Relaxed structures from a DFT study of interstitial O near the interface of amorphous ZrO2 on amorphous Al2O3

They can include metastable forms and reference structures, such as a clean host or a free molecule. Learned potentials proposed many of the starting structures, and made any amorphous part.

A periodic cell (Al104O317Zr80), relaxed in HSE06:
501
Lattice="11 11 0 -11 11 0 0 0 23.5601" pbc="T T T"
O 0.724 4.51 0.121
O 0.716 15.502 0.145
Al 3.287 18.135 0.071
Zr 0.007 6.554 0.19
Zr 0.032 17.544 0.167
Zr 1.13 9.489 0.328
Zr -6.371 13.248 0.438
Zr 4.618 13.22 0.439
Zr 1.091 20.454 0.379
O -1.384 3.062 0.476
O 3.855 5.356 0.496
O -3.997 7.211 0.49
O 7.112 7.224 0.495
O 2.309 11.158 0.505
O -1.389 14.075 0.512
O 3.746 16.414 0.541
O -8.705 11.129 0.565
Zr -2.888 12.789 0.785
Zr 8.109 12.803 0.804
O -1.116 8.152 1.025
Zr -3.062 8.878 1.04
Zr 8.047 8.863 1.045
Zr -6.576 9.995 1.024
Zr 4.455 9.986 1.038
O -0.917 19.251 1.062
O 1.642 18.562 1.25
O 1.372 7.638 1.433
O 4.337 7.706 1.443
O -6.644 7.77 1.42
O -2.481 10.926 1.36
O 8.536 10.936 1.411
O 0.861 1.922 1.649
O -3.607 4.955 1.575
O 0.874 12.953 1.646
O -3.566 15.963 1.605
O 6.279 9.735 1.718
O -4.76 9.805 1.752
Zr -5.641 5.774 1.864
Zr 5.374 5.71 1.954
O 4.311 12.012 1.987
O -6.685 12.061 1.991
O 4.973 14.631 2
Zr 0.065 3.819 2.078
O -0.788 5.726 2.083
O -6.005 14.641 2.053
O -0.764 16.83 2.11
O 0.593 9.954 2.247
Zr 0.011 14.811 2.167
O 0.717 20.819 2.361
O -4.071 12.627 2.527
O 3.181 9.795 2.616
O 6.909 12.595 2.584
O -7.716 9.858 2.683
Zr 2.03 11.591 2.745
Zr -8.955 11.568 2.77
Zr -0.368 8.172 2.945
O 1.673 4.286 3.027
O 8.485 8.931 3.107
O -2.525 8.993 3.09
O 1.601 15.309 3.108
Zr -0.312 19.032 3.071
O -1.684 3.266 3.203
Zr 2.97 7.856 3.226
Zr 3.024 18.907 3.241
O -4.282 6.708 3.333
Zr 7.413 10.761 3.327
Zr -2.725 5.344 3.398
O 3.929 6.075 3.391
O 6.666 6.67 3.388
Zr -3.61 10.802 3.372
Zr -2.69 16.33 3.414
O 3.975 17.116 3.372
Zr -5.824 13.317 3.613
Zr 5.146 13.388 3.615
O -1.504 14.577 3.565
O 1.209 7.075 3.935
O 1.313 18.046 3.857
O -7.731 12.567 4.123
O 3.272 12.577 4.101
O -1.984 11.679 4.231
O -4.019 14.937 4.232
O 6.961 14.938 4.231
O -1.553 6.999 4.33
O -1.281 4.039 4.384
O 8.921 11.632 4.363
O -1.585 17.943 4.382
O -4.876 9.621 4.474
O 6.139 9.655 4.502
O -10.044 11.698 4.479
O 0.958 11.742 4.452
Zr 2.723 4.837 4.595
Zr 2.664 16.01 4.624
O 4.406 14.921 4.705
O -0.014 9.05 4.822
O -6.547 14.84 4.755
Zr 7.482 7.947 4.898
Zr -3.488 7.981 4.863
O -0.03 19.94 4.945
Zr -2.639 13.482 5.022
O -7.489 8.409 5.106
O 3.499 8.4 5.063
O -4.512 12.453 5.086
Zr 8.286 13.485 5.14
O 6.356 12.609 5.271
O 1.744 3.351 5.64
Zr -0.623 10.815 5.55
Zr 10.4 10.789 5.567
O -3.475 6.027 5.7
O -2.417 9.526 5.749
O 1.831 14.413 5.666
O -3.449 16.996 5.743
Zr 0.17 7.171 5.775
O 8.623 9.428 5.784
Zr -8.674 12.382 5.991
Zr 2.299 12.4 5.95
Zr -5.102 15.72 6.026
Zr 5.829 15.772 5.995
O 1.743 5.867 6.099
Zr -0.127 18.155 6.116
Zr -6.189 9.451 6.158
Zr 4.774 9.462 6.15
O 1.583 16.951 6.164
O -0.973 1.922 6.303
O -6.831 11.424 6.32
O 4.103 11.408 6.304
O -0.974 12.913 6.281
O -0.784 16.155 6.292
O 4.131 16.908 6.438
O 4.26 5.9 6.513
O -0.727 5.516 6.576
O -4.525 8.312 6.614
O 6.48 8.345 6.653
O -3.249 14.457 6.695
O -3.229 3.571 6.753
O 1.276 10.85 6.765
O -9.723 10.868 6.802
Zr 0.749 4.154 7.241
O -6.054 14.236 7.226
O 4.877 14.296 7.208
Zr 0.751 15.125 7.228
O 1.084 8.047 7.371
Zr 5.707 12.433 7.435
Zr -5.22 12.365 7.501
O 1.103 19.112 7.462
Zr -2.55 5.398 7.577
Zr 7.797 9.733 7.594
O -1.053 10.434 7.609
O 9.92 10.486 7.632
O -3.206 11.761 7.635
O 7.77 11.839 7.58
Zr -2.454 16.216 7.566
Zr 2.944 6.868 7.679
Zr -3.133 9.527 7.668
Zr 2.869 17.908 7.676
O -1.537 18.225 7.718
O 1.644 2.357 7.923
O 3.756 8.739 7.937
O 5.803 10.377 7.923
O 1.586 13.315 7.908
O -4.616 5.348 7.973
O -2.13 7.562 7.952
O -7.234 8.73 7.954
O -5.155 10.31 7.973
O -4.507 16.258 8.004
Zr -1.439 1.632 8.269
Zr -1.46 12.566 8.258
O -0.924 3.719 8.432
Zr 0.753 9.837 8.438
O -0.978 14.716 8.425
O 1.64 5.433 8.521
O 1.559 16.448 8.542
Zr 0.744 20.882 8.491
O -6.987 11.985 8.916
O 3.992 12.008 8.912
Zr -5.85 15.207 9.046
Zr 5.101 15.235 9.036
O 6.163 13.428 9.219
O -4.809 13.388 9.265
O 4.148 6.055 9.448
O 4.088 17.062 9.443
O 0.037 0.772 9.527
O 8.357 9.236 9.466
Zr -6.669 10.025 9.54
Zr 4.317 10.051 9.54
O 0.021 11.726 9.524
O -2.381 5.571 9.596
O -2.379 16.56 9.596
O -2.549 9.51 9.661
O 3.266 3.64 9.783
O -8.792 10.417 9.826
O 2.201 10.407 9.794
Zr -8.706 12.781 9.789
Zr 2.247 12.77 9.778
O 3.226 14.64 9.776
Zr -1.516 18.423 9.931
Zr -1.595 7.511 9.98
O 0.081 8.685 10.028
O -2.038 2.189 10.132
O -2.038 13.164 10.122
O 0.054 19.723 10.06
O -5.2 8.505 10.176
O 5.772 8.522 10.168
O 2.329 7.396 10.282
O 2.284 18.405 10.295
Zr 2.201 5.329 10.48
Zr 2.149 16.338 10.486
Zr -1.365 4.084 10.623
Zr -1.377 15.038 10.629
O 0.863 3.77 10.663
O 5.842 10.966 10.687
O 0.835 14.734 10.653
O -5.22 10.958 10.75
O -0.394 6.092 11.118
Zr -6.507 7.275 11.089
Zr 4.494 7.293 11.097
Zr 5.595 12.903 11.095
O -5.366 15.047 11.08
O 5.61 15.056 11.069
O -0.344 17.074 11.106
Zr 7.295 9.627 11.188
Zr -5.371 12.9 11.155
Zr -3.74 9.673 11.254
Zr -0.782 0.88 11.467
O -7.322 9.1 11.459
O 3.667 9.126 11.451
Zr -0.817 11.838 11.458
O -7.287 12.645 11.479
O 3.691 12.599 11.456
O -2.609 7.881 11.638
Zr 1.563 8.941 11.556
O -2.537 18.868 11.599
Zr 1.574 19.946 11.575
O 1.283 12.436 11.749
O 1.31 1.465 11.753
O 8.254 11.326 11.917
O -2.796 11.39 11.975
O -2.737 4.473 12.147
O 3.269 5.921 12.205
O -4.839 6.568 12.223
O 6.19 6.573 12.202
O -2.727 15.468 12.159
O 3.255 16.925 12.202
O -0.796 2.752 12.26
Al -4.456 4.839 12.276
O -0.046 10.101 12.292
O -0.819 13.72 12.255
Al -4.447 15.843 12.288
O -0.019 21.131 12.29
Al 0.905 3.202 12.375
Al 0.883 14.171 12.37
Al -0.222 6.29 12.878
Al -8.256 12.239 12.928
Al 2.727 12.218 12.917
O 6.471 13.094 12.91
Al -0.21 17.283 12.877
O 1.151 7.464 13.011
O -4.531 13.135 12.974
O 1.147 18.463 13.025
Al -3.432 18.361 13.116
O 0.689 4.8 13.238
Al -3.472 7.364 13.156
O -4.05 9.118 13.221
O 6.967 9.11 13.151
O 0.681 15.78 13.225
O -8.874 10.485 13.409
O 2.11 10.473 13.41
Al 8.117 12.341 13.497
Al -2.881 12.362 13.542
O 2.208 13.89 13.55
O 2.221 2.911 13.563
O -1.893 6.333 13.705
O -1.879 17.335 13.694
Al 2.758 6.594 13.808
O -6.747 11.656 13.839
O 4.239 11.651 13.83
O 9.83 11.761 13.839
Al 2.763 17.594 13.811
O -1.172 11.752 13.862
O -4.372 4.629 14.039
Al -2.584 4.566 14.127
O 3.563 8.194 14.138
Al -10.67 10.688 14.056
Al 0.318 10.674 14.062
O -4.362 15.649 14.052
Al -2.576 15.57 14.137
O -7.441 8.197 14.157
O -2.352 2.83 14.436
Al -7.417 10.026 14.441
Al 3.582 10.021 14.432
Al -5.377 12.545 14.43
Al 5.628 12.533 14.389
O -2.335 13.84 14.465
O 4.394 5.879 14.665
O -3.968 11.487 14.749
O 7.034 11.465 14.697
O 4.389 16.874 14.665
Al 6.861 9.692 14.827
Al 1.524 15.076 14.846
Al 1.515 4.089 14.853
O -4.232 7.312 14.93
O 6.787 7.342 14.899
Al -4.151 9.72 14.876
O 0.849 1.204 15.082
Al -0.783 2.13 15.08
O 0.853 12.187 15.094
Al -0.77 13.119 15.099
Al -6.092 7.54 15.198
Al 4.917 7.548 15.181
O 1.955 5.832 15.259
Al -5.584 15.635 15.307
Al 5.412 15.624 15.298
O 1.957 16.82 15.251
O 5.19 9.504 15.429
O -0.196 9.638 15.403
O -0.184 20.652 15.393
O -0.18 3.837 15.501
O -5.824 9.507 15.462
O 5.231 13.823 15.546
O -0.165 14.828 15.504
O -5.779 13.841 15.572
O 8.234 9.184 15.817
O -2.783 9.177 15.852
O -2.578 5.21 15.974
O -7.946 10.803 15.96
O 3.06 10.782 15.961
O -2.567 16.219 15.971
Al -2.804 7.304 16.093
Al -2.785 18.313 16.071
O 2.372 3.191 16.18
Al -8.825 12.338 16.229
Al 2.187 12.324 16.227
O 2.39 14.176 16.171
O -1.031 7.083 16.4
O -1.015 18.087 16.381
Al -1.681 10.419 16.547
Al 9.324 10.427 16.53
O -1.379 12.217 16.5
O 9.622 12.227 16.486
Al -0.775 5.186 16.62
Al -0.763 16.187 16.612
Al 0.044 8.457 16.694
Al 0.054 19.465 16.68
O 4.338 7.377 16.846
O -6.685 7.357 16.859
Al 2.23 6.244 16.996
Al 2.247 17.243 16.991
O -5.149 15.899 17.062
O 5.836 15.879 17.058
Al -6.661 10.313 17.176
Al 4.347 10.304 17.175
O 1.616 7.917 17.35
Al -5.509 13.424 17.335
Al 5.49 13.42 17.318
O 1.619 18.918 17.337
O 5.278 11.747 17.441
O -5.722 11.751 17.447
Al -3.378 4.664 17.505
O -3.764 13.858 17.547
O 7.234 13.854 17.533
Al -3.363 15.669 17.509
O 0.702 16.504 17.546
O 0.691 5.512 17.562
O -3.656 7.142 17.679
Al -2.504 12.658 17.746
Al 8.496 12.661 17.736
O -3.629 18.159 17.663
O -0.654 9.701 17.822
O -2.988 10.978 17.813
O 8.016 10.982 17.793
O -0.651 20.71 17.809
O -8.554 12.542 17.939
O 2.447 12.532 17.937
Al 2.51 3.382 17.968
Al -5.396 7.623 18.004
Al 5.632 7.63 17.983
Al 2.51 14.376 17.963
O -1.44 4.371 18.116
O 3.165 5.184 18.074
O -1.439 15.368 18.108
O 3.168 16.166 18.068
O -5.469 9.349 18.194
O 5.548 9.353 18.193
O -8.034 10.07 18.393
O 2.976 10.06 18.405
Al 4.874 4.989 18.615
O -6.627 14.172 18.573
O 4.379 14.157 18.577
Al 4.875 15.973 18.624
Al 2.119 8.654 18.886
Al -4.119 10.23 18.891
Al 6.897 10.239 18.884
Al 2.121 19.656 18.872
O 1.141 3.552 19.145
O 1.135 14.542 19.134
Al 0.113 5.049 19.237
O -3.411 5.107 19.25
Al 0.122 16.053 19.223
O -1.897 2.049 19.314
O 5.308 6.587 19.337
O -1.874 13.041 19.316
O -3.396 16.122 19.254
O -5.716 6.573 19.355
Al -0.332 10.371 19.432
Al -8.344 11.503 19.442
Al 2.654 11.502 19.442
Al -2.97 17.96 19.432
Al -0.327 21.375 19.421
Al -3.008 6.942 19.455
O -1.244 17.824 19.648
O -1.277 6.838 19.682
O -3.358 8.831 19.686
O 7.693 8.855 19.67
O -10.166 11.629 19.748
Al -2.221 3.823 19.764
O 0.658 8.972 19.847
O 0.832 11.622 19.752
Al -2.209 14.823 19.767
O 0.662 19.979 19.836
O 1.089 6.217 20.239
O 3.017 7.912 20.19
O 1.121 17.224 20.178
O 3.025 18.919 20.166
O -4.334 11.409 20.27
O 6.68 11.418 20.265
Al 0.971 2.304 20.385
Al 0.963 13.304 20.382
O -5.694 15.433 20.427
O 5.313 15.42 20.439
O -8.277 13.003 20.462
O 2.717 12.995 20.464
Al -0.015 7.549 20.627
O -1.585 10.764 20.579
O 9.432 10.792 20.577
Al -7.057 14.221 20.576
Al 3.945 14.207 20.576
Al 0.011 18.539 20.605
O -0.781 4.216 20.734
Al -2.767 12.261 20.695
Al 8.237 12.273 20.708
O -0.774 15.217 20.744
O -7.289 10.635 20.759
O 3.721 10.635 20.762
Al 2.668 6.309 21.031
O -3.216 14.014 21.009
O 7.8 14.025 21.043
Al 2.687 17.305 21.008
Al 5.764 6.065 21.113
O -3.72 17.979 21.136
Al -5.307 6.066 21.166
O -3.766 6.952 21.164
O 2.965 15.522 21.346
O 2.955 4.536 21.358
Al -3.799 8.688 21.385
Al 7.25 8.708 21.371
Al -7.069 8.88 21.378
Al 3.962 8.897 21.356
Al -5.764 11.286 21.44
Al 5.255 11.285 21.437
O -5.971 13.228 21.59
O 5.032 13.21 21.593
O -5.376 9.368 21.689
O 5.659 9.367 21.652
Al -4.649 14.45 21.824
Al 6.343 14.446 21.832
O -6.698 6.947 21.928
O 4.376 6.941 21.891
O 0.435 2.405 22.094
O 0.434 13.406 22.096
O 0.077 8.059 22.334
Al -1.538 10.615 22.336
Al 9.493 10.634 22.325
O 0.047 19.046 22.31
Al -0.687 3.844 22.531
O -2.576 12.019 22.469
O 8.425 12.011 22.492
O -4.573 16.066 22.528
O -4.637 5.05 22.57
O -2.672 9.285 22.594
O 8.377 9.293 22.596
Al -0.669 14.844 22.558
O 1.94 17.343 22.663
O 2.018 6.389 22.756
O -1.611 5.491 22.944
O -7.91 8.922 23.038
O 0.018 10.923 23.05
O -1.591 16.486 22.957
Al 2.507 4.542 23.127
O 3.164 8.888 23.057
Al 2.484 15.549 23.114
O 0.028 21.945 23.076
O 5.08 11.33 23.22
O -5.94 11.364 23.221
O 2.755 2.772 23.448
O 2.765 13.781 23.435
Al 1.253 1.515 23.48
Al -3.287 5.684 23.518
Al 3.527 7.078 23.518
Al 1.271 12.556 23.476
O -4.449 13.715 23.493
O 6.549 13.68 23.498
Al -3.259 16.671 23.529

A periodic cell (Al104O317Zr80, charge -1, net moment 1 μB), relaxed in HSE06:
501
Lattice="11 11 0 -11 11 0 0 0 23.5601" pbc="T T T"
O 0.715 4.511 0.092
Al 3.294 18.125 0.081
Zr 0.005 6.528 0.196
O 0.716 15.498 0.158
Zr 0.031 17.542 0.181
Zr 1.114 9.474 0.323
O -1.354 3.08 0.355
O -3.992 7.241 0.439
Zr -6.383 13.233 0.444
Zr 1.088 20.449 0.382
O 3.853 5.346 0.498
O 7.139 7.255 0.479
O 2.292 11.14 0.504
Zr 4.633 13.214 0.462
O -1.395 14.073 0.516
O 3.75 16.407 0.549
O -8.701 11.12 0.564
Zr -2.894 12.794 0.797
Zr 8.144 12.884 0.947
O -1.116 8.15 1.02
Zr -3.056 8.874 1.029
Zr -6.583 9.984 1.036
Zr 8.04 8.905 1.052
Zr 4.441 9.984 1.056
O -0.92 19.259 1.064
O 1.641 18.556 1.264
O 1.359 7.636 1.443
O -6.649 7.763 1.434
O -2.487 10.931 1.36
O 8.523 10.973 1.443
O -3.637 4.974 1.53
O 4.332 7.693 1.457
O 0.824 1.884 1.629
O 0.869 12.954 1.649
O -3.582 15.979 1.607
O 6.265 9.735 1.738
O -4.759 9.799 1.747
Zr -5.64 5.751 1.887
O -0.847 5.691 2.048
Zr 5.35 5.694 1.968
O -6.675 12.048 2.001
O 4.243 12.002 1.99
O 4.956 14.622 2.026
Zr -0.124 3.721 2.069
O -6.022 14.631 2.058
O -0.775 16.829 2.116
O 0.574 9.957 2.24
Zr 0.007 14.812 2.178
O 0.707 20.818 2.363
O 3.165 9.78 2.634
O 6.788 12.522 2.587
O -4.062 12.633 2.56
O -7.73 9.851 2.69
Zr 2.018 11.58 2.744
O -1.935 3.067 2.833
Zr -8.975 11.569 2.762
Zr -0.372 8.172 2.939
O 1.561 4.214 2.986
O 8.47 8.926 3.111
O -2.522 8.988 3.083
O 1.589 15.314 3.123
Zr -0.345 19.045 3.075
Zr 2.963 7.845 3.246
Zr 2.998 18.898 3.244
O -4.276 6.691 3.326
Zr -2.688 5.29 3.35
O 3.89 6.049 3.386
O 6.637 6.662 3.402
Zr -3.615 10.784 3.358
Zr 7.381 10.755 3.382
Zr -2.708 16.327 3.42
O 3.954 17.111 3.386
Zr -5.839 13.325 3.632
Zr 5.13 13.359 3.639
O -1.522 14.575 3.567
O 1.202 7.033 3.916
O 1.272 18.069 3.885
O -7.752 12.58 4.114
O 3.256 12.563 4.115
O -4.044 14.931 4.229
O 6.926 14.943 4.199
O -1.544 6.996 4.32
O -2.008 11.662 4.251
O 8.942 11.657 4.306
O -1.609 17.941 4.386
O -1.276 4.155 4.485
Zr 2.614 4.778 4.49
O -4.873 9.623 4.472
O 6.084 9.606 4.497
O -10.05 11.684 4.475
O 0.946 11.735 4.457
Zr 2.677 15.988 4.641
O -6.591 14.856 4.746
O 4.4 14.904 4.725
Zr -3.482 7.948 4.847
O 0.01 9.045 4.809
Zr 7.463 7.937 4.901
Zr -2.656 13.474 5.024
Zr 8.374 13.545 5
O -0.078 19.943 4.96
O -7.497 8.396 5.109
O 3.467 8.374 5.096
O -4.547 12.48 5.137
O 6.39 12.575 5.248
O 1.704 3.324 5.633
Zr -0.629 10.8 5.551
Zr 10.371 10.805 5.556
O -3.471 6.026 5.713
O 8.549 9.507 5.74
O 1.82 14.395 5.671
O -3.46 16.981 5.737
Zr 0.186 7.161 5.758
O -2.401 9.49 5.751
Zr -8.684 12.373 5.986
Zr 2.294 12.386 5.957
Zr -5.13 15.719 6.022
Zr 5.861 15.741 5.98
O 1.761 5.84 6.072
Zr -6.188 9.441 6.147
Zr -0.105 18.146 6.096
Zr 4.763 9.446 6.161
O 1.596 16.934 6.165
O -0.988 1.895 6.287
O -6.84 11.414 6.306
O 4.108 11.398 6.302
O -0.977 12.903 6.279
O -0.777 16.154 6.289
O 4.141 16.886 6.45
O -0.709 5.556 6.625
O 4.316 5.939 6.579
O -4.53 8.304 6.599
O -3.23 3.564 6.688
O 6.481 8.329 6.664
O -3.24 14.454 6.692
O 1.278 10.835 6.767
O -9.729 10.863 6.8
Zr 0.752 4.156 7.235
O -6.064 14.235 7.219
O 4.882 14.273 7.198
Zr 0.749 15.116 7.231
O 1.081 8.039 7.362
Zr 5.736 12.424 7.406
Zr -5.218 12.361 7.47
O 1.11 19.098 7.453
Zr -2.548 5.363 7.567
Zr 7.792 9.719 7.597
O -1.053 10.425 7.609
O 9.914 10.46 7.617
O -3.207 11.753 7.623
O 7.767 11.813 7.648
Zr -2.456 16.218 7.553
Zr 2.951 6.862 7.667
Zr -3.135 9.504 7.66
Zr 2.885 17.891 7.67
O -1.55 18.243 7.693
O 1.639 2.355 7.923
O 5.798 10.367 7.918
O 1.583 13.305 7.914
O -4.606 5.319 7.974
O -2.162 7.561 7.972
O -7.23 8.72 7.951
O 3.746 8.739 7.955
O -5.159 10.307 7.96
O -4.495 16.239 8.011
Zr -1.445 1.62 8.257
Zr -1.467 12.558 8.251
O -0.938 3.709 8.407
Zr 0.751 9.822 8.436
O -0.978 14.71 8.422
O 1.657 5.426 8.514
O 1.559 16.442 8.543
Zr 0.74 20.868 8.475
O -6.998 11.975 8.9
O 3.989 12.002 8.92
Zr -5.852 15.205 9.039
Zr 5.096 15.22 9.019
O 6.163 13.421 9.21
O -4.818 13.381 9.251
O 4.088 17.053 9.439
O 0.026 0.753 9.516
O 4.147 6.051 9.468
O 8.363 9.229 9.474
Zr -6.671 10.02 9.527
Zr 4.315 10.051 9.542
O 0.015 11.719 9.524
O -2.378 5.557 9.591
O -2.369 16.562 9.584
O -2.549 9.519 9.662
O 3.263 3.633 9.789
O -8.796 10.403 9.819
O 2.194 10.4 9.8
Zr -8.699 12.774 9.776
Zr 2.246 12.759 9.779
O 3.221 14.63 9.778
Zr -1.517 18.423 9.924
Zr -1.602 7.504 9.976
O 0.076 8.679 10.029
O -2.03 2.189 10.128
O -2.044 13.162 10.117
O 0.058 19.712 10.055
O -5.201 8.499 10.169
O 5.774 8.519 10.174
O 2.321 7.391 10.299
O 2.289 18.398 10.302
Zr 2.202 5.327 10.479
Zr 2.149 16.33 10.483
Zr -1.366 4.079 10.616
Zr -1.377 15.035 10.62
O 0.853 3.775 10.657
O -5.221 10.954 10.738
O 5.843 10.961 10.691
O 0.829 14.732 10.656
O -0.396 6.092 11.117
Zr -6.51 7.27 11.083
Zr 4.493 7.291 11.103
Zr -5.361 12.896 11.144
Zr 5.59 12.901 11.082
O -5.358 15.043 11.074
O 5.611 15.053 11.058
O -0.344 17.071 11.104
Zr 7.298 9.623 11.187
Zr -3.743 9.671 11.246
Zr -0.781 0.875 11.456
O -7.32 9.098 11.455
O 3.665 9.126 11.455
Zr -0.821 11.832 11.452
O -7.276 12.635 11.472
O 3.688 12.593 11.461
O -2.618 7.877 11.633
Zr 1.561 8.939 11.554
O -2.534 18.861 11.599
Zr 1.576 19.945 11.566
O 1.315 1.464 11.738
O 1.278 12.432 11.751
O 8.258 11.324 11.913
O -2.801 11.391 11.975
O -2.736 4.469 12.144
O 3.271 5.915 12.213
O -4.843 6.565 12.219
O 6.19 6.571 12.205
O -2.725 15.47 12.155
O 3.255 16.918 12.203
O -0.795 2.742 12.259
Al -4.456 4.836 12.265
O -0.052 10.098 12.295
O -0.825 13.713 12.251
Al -4.444 15.841 12.283
O -0.02 21.129 12.289
Al 0.903 3.198 12.366
Al 0.876 14.167 12.371
Al -0.221 6.288 12.874
Al -8.254 12.237 12.916
Al 2.723 12.216 12.919
O 6.468 13.089 12.9
Al -0.208 17.28 12.873
O 1.15 7.462 13.017
O -4.531 13.138 12.971
O 1.148 18.46 13.024
Al -3.429 18.359 13.117
O 0.687 4.796 13.233
Al -3.477 7.363 13.152
O -4.051 9.119 13.218
O 6.973 9.108 13.154
O 0.673 15.774 13.229
O -8.875 10.487 13.402
O 2.106 10.472 13.411
Al 8.117 12.34 13.49
Al -2.881 12.366 13.539
O 2.219 2.907 13.554
O 2.203 13.887 13.55
O -1.893 6.333 13.7
O -1.876 17.334 13.695
Al 2.758 6.596 13.811
O -6.751 11.66 13.843
O 4.232 11.653 13.84
O 9.824 11.755 13.845
Al 2.76 17.593 13.809
O -1.175 11.75 13.867
O -4.373 4.631 14.029
O -4.357 15.654 14.048
Al -2.585 4.566 14.117
O 3.563 8.195 14.143
Al -10.674 10.686 14.054
Al 0.315 10.672 14.062
Al -2.572 15.573 14.134
O -7.443 8.197 14.154
O -2.354 2.83 14.432
Al -7.42 10.026 14.434
Al 3.577 10.021 14.435
Al -5.378 12.549 14.427
Al 5.627 12.534 14.384
O -2.333 13.843 14.464
O 4.396 5.886 14.675
O -3.969 11.492 14.746
O 7.033 11.467 14.692
O 4.388 16.878 14.664
Al 1.514 4.083 14.845
Al 6.864 9.697 14.827
Al 1.523 15.07 14.848
O -4.232 7.312 14.926
O 6.792 7.343 14.904
Al -4.15 9.724 14.871
O 0.846 1.203 15.079
Al -0.788 2.127 15.079
O 0.852 12.184 15.097
Al -0.771 13.117 15.102
Al -6.092 7.543 15.194
Al 4.921 7.555 15.187
O 1.954 5.828 15.257
Al -5.576 15.644 15.306
Al 5.415 15.63 15.291
O 1.956 16.816 15.252
O 5.194 9.507 15.429
O -0.195 9.638 15.407
O -0.181 20.654 15.401
O -0.18 3.835 15.496
O -5.823 9.509 15.455
O 5.233 13.832 15.534
O -0.165 14.824 15.511
O -5.776 13.852 15.564
O -2.782 9.18 15.847
O 8.236 9.19 15.821
O -2.58 5.213 15.964
O -7.956 10.788 15.955
O 3.05 10.766 15.968
O -2.565 16.22 15.973
Al -2.804 7.307 16.088
Al -2.784 18.319 16.076
O 2.375 3.186 16.172
Al -8.823 12.331 16.221
Al 2.187 12.315 16.231
O 2.389 14.168 16.173
O -1.031 7.085 16.397
O -1.015 18.09 16.385
Al -1.681 10.42 16.549
Al 9.324 10.431 16.539
O -1.381 12.218 16.503
O 9.62 12.231 16.493
Al -0.78 5.184 16.612
Al -0.765 16.185 16.616
Al 0.045 8.458 16.699
Al 0.053 19.468 16.688
O -6.68 7.369 16.855
O 4.352 7.398 16.854
Al 2.22 6.239 16.994
Al 2.238 17.238 16.993
O -5.141 15.91 17.06
O 5.839 15.884 17.051
Al -6.657 10.304 17.163
Al 4.354 10.297 17.175
Al -5.509 13.425 17.324
Al 5.489 13.423 17.305
O 1.616 18.913 17.342
O 1.617 7.914 17.354
O -5.732 11.755 17.412
O 5.267 11.753 17.409
Al -3.377 4.66 17.495
O -3.766 13.857 17.541
O 7.233 13.852 17.527
Al -3.359 15.666 17.511
O 0.684 5.511 17.556
O 0.697 16.502 17.552
O -3.652 7.155 17.675
Al -2.509 12.657 17.748
Al 8.496 12.663 17.749
O -3.62 18.172 17.672
O -0.652 9.706 17.826
O -2.99 10.977 17.815
O 8.017 10.985 17.802
O -0.654 20.711 17.82
O -8.542 12.535 17.927
O 2.442 12.524 17.941
Al 2.525 3.375 17.959
Al -5.391 7.628 18
Al 5.642 7.643 17.993
Al 2.517 14.368 17.967
O -1.446 4.362 18.099
O 3.169 5.186 18.062
O -1.442 15.364 18.109
O 3.168 16.166 18.063
O -5.459 9.356 18.191
O 5.565 9.367 18.209
O -8.023 10.057 18.388
O 2.987 10.053 18.412
Al 4.877 4.995 18.612
O -6.618 14.178 18.561
O 4.379 14.154 18.561
Al 4.875 15.972 18.62
Al 2.125 8.648 18.893
Al -4.109 10.222 18.902
Al 6.918 10.241 18.912
Al 2.121 19.652 18.878
O 1.152 3.547 19.13
O 1.139 14.539 19.14
Al 0.122 5.044 19.229
O -3.41 5.114 19.235
Al 0.123 16.049 19.231
O -1.901 2.054 19.326
O -5.716 6.577 19.348
O 5.313 6.591 19.339
O -1.885 13.046 19.318
O -3.396 16.124 19.255
Al -3.003 6.943 19.45
Al -0.326 10.372 19.439
Al -8.329 11.492 19.43
Al 2.666 11.497 19.448
Al -2.961 17.962 19.439
Al -0.333 21.373 19.44
O -1.272 6.844 19.674
O -3.351 8.828 19.695
O 7.719 8.859 19.689
O -10.152 11.617 19.731
O -1.236 17.814 19.654
Al -2.226 3.829 19.754
O 0.661 8.969 19.849
O 0.843 11.618 19.767
Al -2.211 14.825 19.773
O 0.658 19.973 19.841
O 1.097 6.215 20.234
O 3.021 7.911 20.2
O 1.124 17.216 20.187
O 3.02 18.913 20.172
O -4.338 11.411 20.268
O 6.691 11.427 20.285
Al 0.992 2.29 20.361
O -8.256 12.997 20.436
Al 0.979 13.302 20.391
O -5.697 15.436 20.428
O 5.305 15.421 20.42
O 2.734 12.995 20.462
Al -0.012 7.543 20.632
O -1.585 10.776 20.575
O 9.44 10.817 20.603
Al -7.053 14.224 20.584
Al 3.958 14.209 20.592
Al 0.016 18.532 20.615
O -0.776 4.232 20.701
Al -2.774 12.267 20.697
O -0.775 15.214 20.749
O -7.289 10.627 20.758
O 3.733 10.635 20.77
Al 8.244 12.297 20.751
Al 2.67 6.306 21.043
O -3.223 14.018 21.013
O 7.798 14.049 21.04
Al 2.688 17.298 21.021
Al 5.769 6.066 21.116
O -3.714 17.98 21.139
Al -5.309 6.056 21.154
O -3.765 6.941 21.156
O 2.952 4.531 21.367
Al -3.798 8.674 21.394
Al 7.267 8.709 21.391
Al -7.068 8.871 21.383
Al 3.97 8.895 21.367
Al -5.765 11.279 21.442
O 2.965 15.514 21.36
Al 5.266 11.281 21.456
O -5.97 13.228 21.598
O 5.044 13.218 21.62
O -5.374 9.362 21.682
O 5.669 9.364 21.654
Al -4.65 14.451 21.84
O -6.696 6.94 21.927
O 4.383 6.938 21.897
Al 6.364 14.43 21.879
O 0.465 2.403 22.055
O 0.443 13.409 22.102
O 0.088 8.052 22.337
Al -1.542 10.626 22.333
O 0.056 19.034 22.319
Al 9.479 10.688 22.36
Al -0.651 3.861 22.478
O -2.583 12.026 22.472
O 8.433 12.062 22.538
O -4.567 16.07 22.532
O -4.647 5.049 22.559
O -2.666 9.293 22.586
O 8.386 9.321 22.605
Al -0.668 14.844 22.566
O 1.943 17.335 22.677
O 2.025 6.393 22.762
O -1.612 5.525 22.904
O -7.907 8.912 23.044
O 0.01 10.923 23.048
O -1.589 16.484 22.963
Al 2.492 4.534 23.14
O 3.171 8.883 23.066
Al 2.488 15.539 23.129
O 0.04 21.948 23.076
O 5.069 11.321 23.234
O -5.946 11.352 23.223
O 2.774 13.772 23.446
Al 1.241 1.507 23.467
O 2.751 2.761 23.454
Al -3.29 5.707 23.482
Al 3.531 7.073 23.525
Al 1.276 12.552 23.483
O -4.459 13.715 23.509
O 6.569 13.68 23.545
Al -3.258 16.69 23.534
